First-principles data

H abstraction from CH3CH2OH* forming CH2CH2OH* and H* on Mo(110) functionalized with 2.3 acac per nm², 1.75 nm² cell, acac: acetylacetonate
functional: rev-vdW-DF2
remark: this method missed its lab check on clean surfaces' barriers; the layer has a lower arrangement that the search missed; the clean surface's cell may differ in width
ΔΔE_TS (covered − clean, each vs. gas phase): 0.18 eV

the reaction CH3OH* → CH2OH* + H* on Ir(211) precovered with 1.6 (Cp) per nm², 1.82 nm² cell
functional: rev-vdW-DF2
remark: this method missed its lab check on clean surfaces' barriers; the clean surface's cell may differ in width
ΔΔE_TS (covered − clean, each vs. gas phase): 0.15 eV

decomposition of surface-bound CH3OH to surface-bound CH3O and H on Ru(0001) with 5.9 coadsorbed C2H5 per nm², cell cross-section 1.02 nm^2
functional: rev-vdW-DF2
remark: this method missed its lab check on clean surfaces' barriers; it binds differently on the clean surface
ΔΔE_TS (covered − clean, each vs. gas phase): 0.54 eV